{"compound": "Cr2MoN3", "space_group": "Immm", "method": "MACE-MPA-0 (machine-learned potential)", "formation energy per atom [eV per atom]": -0.31}
{"compound": "AuAl", "space_group": "Cmmm", "expt.": "AuAl (β): formation enthalpy -77.4 kJ/mol", "method": "DFT-LDA", "formation energy per atom [eV per atom]": -0.33}
{"compound": "ErNi4Ag", "space_group": "F-43m", "method": "MACE-MPA-0 (machine-learned potential)", "formation energy per atom [eV per atom]": -0.31}
{"compound": "VNiSn", "space_group": "Cmcm", "method": "DFT (PBE)", "formation energy per atom [eV per atom]": -0.12}
{"compound": "Ti2TaVSi4", "space_group": "Pmmm", "method": "revTPSS", "formation energy per atom [eV per atom]": -0.52}
{"compound": "ordered Sn0.25Ge0.75I2", "space_group": "P-6m2", "method": "PET-OMat-S (machine-learned potential)", "remark": "doubtful: it includes the strain energy of another functional's geometry", "formation energy per atom [eV per atom]": -0.40}
{"compound": "ordered Sn0.25Ge0.75Se", "space_group": "Cm", "method": "TPSS", "remark": "doubtful: it includes the strain energy of another functional's geometry", "formation energy per atom [eV per atom]": -0.31}
{"compound": "ordered Cd0.25Zn0.75S", "space_group": "Amm2", "method": "MACE-MPA-0 (machine-learned potential)", "formation energy per atom [eV per atom]": -0.75}
{"compound": "VNbMo2O10", "space_group": "P4mm", "method": "DFT (PBEsol)", "remark": "doubtful: it includes the strain energy of another functional's geometry", "formation energy per atom [eV per atom]": -2.26}
{"compound": "Hf2PtCu", "space_group": "P4/mmm", "method": "r²SCAN+SOC", "remark": "doubtful: it includes the strain energy of another functional's geometry", "formation energy per atom [eV per atom]": -0.58}
{"compound": "FeCdSb2S2", "space_group": "Pm", "method": "DFT (PBEsol)", "formation energy per atom [eV per atom]": -0.19}
{"compound": "Sr3LaSi8", "space_group": "R32", "method": "SevenNet-0 (machine-learned potential)", "formation energy per atom [eV per atom]": -0.42}
{"compound": "Ir2GaPb", "space_group": "P-6m2", "method": "r2SCAN meta-GGA", "remark": "doubtful: it includes the strain energy of another functional's geometry", "formation energy per atom [eV per atom]": -0.01}
{"compound": "MgCd5S3Se3", "space_group": "P3m1", "method": "DFT (PBE)", "formation energy per atom [eV per atom]": -0.73}
{"compound": "B1 yttrium nitride", "expt.": "formation enthalpy -71.5 kcal/mol (fcc, 298 K)", "method": "DFT (PBEsol)", "formation energy per atom [eV per atom]": -1.87}
{"compound": "InScB2S6", "space_group": "R-3", "method": "r2SCAN meta-GGA", "formation energy per atom [eV per atom]": -0.93}
{"compound": "GaAlBN3", "space_group": "Cmcm", "method": "rev-vdW-DF2", "formation energy per atom [eV per atom]": -0.71}
{"compound": "CeCuGeH", "space_group": "P-3m1", "method": "DFT (PBE)", "formation energy per atom [eV per atom]": -0.57}
{"compound": "NbW3Se8", "space_group": "P-6m2", "method": "rev-vdW-DF2", "formation energy per atom [eV per atom]": -0.62}
{"compound": "Li2MnCoO3", "space_group": "P212121", "method": "PBE+U", "formation energy per atom [eV per atom]": -1.81}
{"compound": "HfSSe", "space_group": "P2/m", "method": "PBE+D3(BJ)", "formation energy per atom [eV per atom]": -1.51}
{"compound": "ordered AlSe0.75S0.25", "space_group": "P3m1", "method": "PBE+D3(BJ)", "formation energy per atom [eV per atom]": -0.71}
{"compound": "GaB5P6", "space_group": "Cm", "method": "DFT (PBEsol)", "remark": "doubtful: it includes the strain energy of another functional's geometry", "formation energy per atom [eV per atom]": -0.30}
{"compound": "Ni3Cu3Sb2", "space_group": "P-4m2", "method": "BLYP", "remark": "doubtful: it includes the strain energy of another functional's geometry", "formation energy per atom [eV per atom]": 0.19}
{"compound": "CoZnAl", "space_group": "F-43m", "method": "DFT (PBEsol)", "formation energy per atom [eV per atom]": -0.01}
{"compound": "RbWAs2F", "space_group": "P4/mmm", "method": "DFT (PBE)", "formation energy per atom [eV per atom]": -0.44}
{"compound": "Zn7S4Se3", "space_group": "R3m", "system": "R3m-ordered, unlike-pair fraction 14%", "method": "DFT (PBEsol)", "formation energy per atom [eV per atom]": -0.74}
{"compound": "NbMoCo6", "space_group": "P-6m2", "method": "PET-OMat-S (machine-learned potential)", "formation energy per atom [eV per atom]": -0.12}
{"compound": "corundum-type vanadium(III) oxide", "expt.": "formation enthalpy -1226 kJ/mol (298 K)", "method": "DFT (PBE)", "formation energy per atom [eV per atom]": -2.29}
{"compound": "WCrO6", "space_group": "P4/mmm", "method": "WC", "remark": "doubtful: it includes the strain energy of another functional's geometry", "formation energy per atom [eV per atom]": -1.77}
{"compound": "SrCaSn2O6", "space_group": "P4/mmm", "method": "SevenNet-l3i5 (machine-learned potential)", "formation energy per atom [eV per atom]": -2.12}
{"compound": "PtPdNi2", "space_group": "Cm", "system": "moments aligned ferromagnetically", "method": "DFT (PBEsol)", "formation energy per atom [eV per atom]": -0.02}